Computed values

crystal & symmetry & method & cell volume per atom [Å³ per atom] \\
\hline
Mg$_5$SnO$_6$ & Cm, #8 & PBEsol & 13.1 \\